The v_Sn^0 defect in ordered Sn0.125Si0.875 (No. 6) ((001) biaxial strain ε = -1% (a {10-10} plane of the underlying hexagonal structure), 32 atoms per cell) was studied in DFT-PBEsol, where its mean outward relaxation of the nearest neighbours around the defect equals -0.485 Å and its maximum host-atom displacement equals 0.687 Å.

Within DFT-PBE, the Cd_Mg^0 defect in ZnCdMgO3 (No. 156) (24-site supercell) is found to have a mean outward relaxation of the nearest neighbours around the defect of 0.118 Å and a maximum host-atom displacement of 0.121 Å.

Within DFT-PBEsol, a neutral Li vacancy (next to 8 Li) in Li3Sb (Fm-3m) (32-atom cell) is found to have a mean outward relaxation of the nearest neighbours around the defect of -0.147 Å and a maximum host-atom displacement of 0.147 Å.

The v_O^0 defect (site 2 of 4) in Sn2HfGeO8 (No. 44) (36-site supercell) was studied in DFT (r2SCAN), where its mean outward relaxation of the nearest neighbours around the defect equals -0.053 Å and its maximum host-atom displacement equals 0.363 Å.

A neutral Si vacancy (site 2 of 2) in MgZnSi2N4 (Pc) (32-atom cell) was studied in DFT-PBE, where its mean outward relaxation of the nearest neighbours around the defect equals 0.238 Å and its maximum host-atom displacement equals 0.279 Å.

The S_Mo^0 defect in VMoS3Te (No. 156) (24-site supercell) was studied in PBE+D3(BJ), where its mean outward relaxation of the nearest neighbours around the defect equals 0.115 Å and its maximum host-atom displacement equals 0.115 Å.

Within PBE+D3(BJ), the Te_Se^0 defect (site 3 of 3) in ordered GaTe0.25Se0.75 (No. 156) (32-site supercell) is found to have a mean outward relaxation of the nearest neighbours around the defect of 0.060 Å and a maximum host-atom displacement of 0.061 Å.

Within DFT-PBEsol, a neutral Zn vacancy (site 3 of 4) in MgZn4Te5 (Cm) (30-atom cell) is found to have a mean outward relaxation of the nearest neighbours around the defect of -0.171 Å and a maximum host-atom displacement of 0.181 Å.

Within PBE+D3(BJ), a neutral In vacancy (site 1 of 4) in In4Se3S (P3m1) (32-atom cell) is found to have a mean outward relaxation of the nearest neighbours around the defect of -0.763 Å and a maximum host-atom displacement of 1.362 Å.

Within DFT-PBEsol, the Ru_Al^0 defect in AlRu2Ti (No. 123) (32-site supercell) is found to have a mean outward relaxation of the nearest neighbours around the defect of -0.009 Å and a maximum host-atom displacement of 0.050 Å.

Within r²SCAN+D3(BJ), the v_Sb^0 defect (site 4 of 5) in BiSb5S4Te5 (No. 1) (30-site supercell) is found to have a mean outward relaxation of the nearest neighbours around the defect of 0.092 Å and a maximum host-atom displacement of 0.673 Å.

The Te_Cd^0 defect (site 4 of 4) in HgCd7Se6Te2 (No. 38) (32-site supercell) was studied in DFT-PBEsol, where its mean outward relaxation of the nearest neighbours around the defect equals 0.165 Å and its maximum host-atom displacement equals 0.290 Å.